GGA-PBEsol gives SrCa5O6 in C2/m a hole effective mass (harmonic mean over directions) of 0.816 m₀. GGA-PBEsol gives K2Pb2AsSb in P3m1 a hole effective mass (harmonic mean over directions) of 0.372 m₀, a polycrystalline shear modulus in the Voigt-Reuss-Hill approximation of 12.05 GPa, a Hill-averaged Young's modulus of 30.44 GPa, an elastic tensor component C11 of 42.23 GPa and an elastic tensor component C12 of 15.47 GPa. HSE predicts that Ag2HgSnS3Te in Cm (remark: doubtful) has a hole effective mass (harmonic mean over directions) of 0.303 m₀. rev-vdW-DF2 predicts that Rb2PdBr4Cl2 in I4/mmm (remark: doubtful) has a hole effective mass (harmonic mean over directions) of 1.145 m₀. GGA-PBEsol predicts that Ag3ScAl2O6 in C2/m (remark: doubtful) has a hole effective mass (harmonic mean over directions) of 2.437 m₀. DFT-LDA gives RbK4CuSb2 in R-3m a hole effective mass (harmonic mean over directions) of 0.804 m₀. N12 gives Sr2GaNbO6 in I4/m (remark: doubtful) a hole effective mass (harmonic mean over directions) of 1.517 m₀. r²SCAN gives BaPbTi2O6 in Pmm2 a hole effective mass (harmonic mean over directions) of 0.642 m₀. rMS-RPBEl gives Sb2S2Te in R-3m a hole effective mass (harmonic mean over directions) of 0.617 m₀. TASK predicts that C2N2H5Cl in Cmc21 (remark: doubtful) has a hole effective mass (harmonic mean over directions) of 7.902 m₀. TM gives Ga4AlP3As2 in R3m a hole effective mass (harmonic mean over directions) of 0.194 m₀. GGA-PBEsol gives K4H4SeS3 in P1 (remark: doubtful) a hole effective mass (harmonic mean over directions) of 3.763 m₀. PBEsol+U predicts that MgMnBi2S4Br2 in C2/m (remark: not the ground state; doubtful) has a hole effective mass (harmonic mean over directions) of 0.938 m₀. BEEF-vdW gives As2O3 in C2 a hole effective mass (harmonic mean over directions) of 1.369 m₀. N12 predicts that SbGaS2Te in Cc has a hole effective mass (harmonic mean over directions) of 0.400 m₀. r2SCAN+D4 gives CsLiCdO2 in P-1 (remark: doubtful) a hole effective mass (harmonic mean over directions) of 2.606 m₀. r²SCAN predicts that YCuS2 in P3m1 has a hole effective mass (harmonic mean over directions) of 0.550 m₀. r²SCAN gives In4GaP3As2 in Imm2 a hole effective mass (harmonic mean over directions) of 0.130 m₀. MVS gives Li2AgAsS4 in I-42m a hole effective mass (harmonic mean over directions) of 1.427 m₀. TASK gives Na2LaSbTe2S2 in P2/m (remark: doubtful) a hole effective mass (harmonic mean over directions) of 0.534 m₀. r2SCAN+D3(BJ) gives a sheet of UO2F2 in R-3m (1 layer) a hole effective mass (harmonic mean over directions) of 4.201 m₀. BEEF-vdW gives La4Ag2As4SO in Cm a hole effective mass (harmonic mean over directions) of 0.482 m₀. GGA-PBEsol gives SrMg2Ti2O7 in Cm (remark: doubtful) a hole effective mass (harmonic mean over directions) of 1.801 m₀. DFT-LDA predicts that KIrTe2 in C2/m (remark: doubtful) has a hole effective mass (harmonic mean over directions) of 1.157 m₀. r²SCAN gives HgIn2PbICl3 in Cm a hole effective mass (harmonic mean over directions) of 0.712 m₀ and a ΔH_mix relative to HgIn2PbCl4 (C2/m) and HgIn2PbI4 (C2/m) of 5.679 meV/atom. LAK predicts that Li8O2BrCl3 in Amm2 (remark: doubtful) has a hole effective mass (harmonic mean over directions) of 2.172 m₀. N12 predicts that YAgS2 in P2/m has a hole effective mass (harmonic mean over directions) of 0.441 m₀. rSCAN predicts that CsKNa2Se2 in P4mm has a hole effective mass (harmonic mean over directions) of 1.229 m₀. PBEsol+D3 predicts that ZnSiO3 in Amm2 (remark: doubtful) has a hole effective mass (harmonic mean over directions) of 1.931 m₀. PBEsol+D3 gives Sr2SiGeH12 in R-3m (remark: doubtful) a hole effective mass (harmonic mean over directions) of 0.601 m₀. vdW-DF3-opt1 predicts that Sc2AlNbO7 in Cm (remark: doubtful) has a hole effective mass (harmonic mean over directions) of 3.304 m₀. r²SCAN predicts that Mo5Se8Te2 in Cm has a hole effective mass (harmonic mean over directions) of 1.026 m₀.